Computed values

DFT (LDA) run on monoclinic C₁₀H₈N₂ [P2₁/c, monoclinic], at 3 GPa finished: electron effective mass = 4.18 m_e
DFT-PBEsol run on trigonal GaGeP [P3m1, trigonal] finished: electron effective mass = 0.16 m_e
RPA@PBEsol run on gupeiite (Fe₃Si), no spin (remark: doubtful: it includes the strain energy of another functional's geometry) finished: relative energy vs. the run started from ferromagnetic order = 309.7 meV per Fe atom
DFT-HSE06 run on tetragonal HfWO₄ (hafnium tungsten oxide) [I4₁md, tetragonal] (remark: doubtful) finished: calculated electronic band gap = 0.34 eV
optB88-vdW run on FeZr2Ga2 [P4/mbm], on the lattice of FeTi2Ga2 finished: DOS within ~0.2 eV of EF = 0.472 states/eV per atom, degree of spin polarisation around EF = -9.45 %, largest local spin magnetic moment μ_spin = 0.931 Bohr magnetons
HISS run on YPd5Al4 [P4/mmm], -1.5% uniaxial strain along [100] finished: calculated electronic band gap = 0.00 eV
PBE0@PBE run on Pt3S2Te2Se2, sheet, +2% biaxial strain in its plane finished: VBM depth below vacuum = 6.02 eV
r2SCAN+rVV10 run on Au7Ge [Fm-3m] (remark: doubtful) finished: DOS within ~0.2 eV of EF = 0.295 states/eV per atom
rev-vdW-DF2 run on Ba2CN2H2 [P-3m1] finished: volume per atom = 20.3 Å³/atom
optB88-vdW run on rhombohedral As₂SeTe₂ [R3̄m, rhombohedral] finished: elastic constant C33 = 35.48 GPa, elastic constant C44 = 16.39 GPa, isotropic Poisson ratio (VRH) = 0.244
WC run on monoclinic Au₈Ba₂Bi₃Sb (gold barium bismuth antimonide) [Pm, monoclinic] (remark: doubtful: it includes the strain energy of another functional's geometry) finished: formation enthalpy = -0.30 eV/atom
DFT-r2SCAN run on orthorhombic intermetallic V₂Pt₃ [Immm, orthorhombic], -1.5% biaxial strain in the (100) plane finished: DOS within ~0.2 eV of EF = 0.805 states/eV per atom, strain energy = 11.64 meV atom⁻¹, half-trace of the in-plane stress tensor (compression negative) = -8.704 GPa
r2SCAN+rVV10 run on rhombohedral Pb₂CaB₆O₁₂ [R3̄, rhombohedral], -2.25% biaxial strain in the (0001) plane finished: a-axis length = 6.896 Å, lattice constant c = 17.29 Å, crystallographic density Dx = 4.977 g/cm^3, average nearest-neighbor distance = 1.507 Å, smallest first-neighbour distance of boron = 1.326 Å, distance from boron to the furthest atom in its first coordination sphere = 1.396 Å
MEAM (force field) run on Rh [Fm-3m], -2% biaxial strain in the (110) plane finished: strain energy = 19.99 meV atom⁻¹, half-trace of the in-plane stress tensor (compression negative) = -11.97 GPa
LAK run on tetragonal Cs₃OsS₄ (cesium osmium sulfide) [I4/mmm, tetragonal] finished: calculated electronic band gap = 0.00 eV
rVV10 run on triclinic C₆H₁₂P₂O₈ [P1̄, triclinic] finished: bulk modulus B0 = 14 GPa
DFT-HSE06 run on monoclinic LaBiO₃ (lanthanum bismuth oxide) [C2/m, monoclinic] finished: crystallographic density Dx = 7.183 g/cm^3, average nearest-neighbor distance = 2.229 Å, a-axis length = 12.89 Å, lattice parameter b = 4.112 Å, lattice constant c = 7.004 Å, angle β between the conventional lattice vectors a and c = 99.50 °
DFT-HSE06 run on cubic Sr₂ScBiO₆ (strontium scandium bismuth oxide) [Fm3̄m, cubic] finished: formation enthalpy = -2.48 eV/atom
DFT-PBEsol run on tetragonal VPd₅As (vanadium palladium arsenide) [P4/mmm, tetragonal] finished: formation enthalpy = -0.31 eV/atom
rVV10 run on monoclinic Cd₈Te₃Se₅ [Cm, monoclinic] finished: bulk modulus B0 = 25 GPa
DFT-PBEsol run on Li2PbSnS2Se2 [P-42m], P2 order with 67% unlike pairs finished: formation enthalpy = -0.77 eV/atom
SCAN run on monoclinic CsKNH₅ [Cm, monoclinic] finished: electron effective mass = 1.01 m_e
HSE06+D3(BJ) run on monoclinic C₁₈H₈N₄O₂ [P2₁/c, monoclinic], at 2 GPa finished: lowest optical phonon frequency at Γ (imaginary shown as negative) = 35.02 1/cm
DFT-r2SCAN run on tetragonal intermetallic CoPt₂Pd [P4/mmm, tetragonal], spins parallel finished: largest local spin magnetic moment μ_spin = 2.253 Bohr magnetons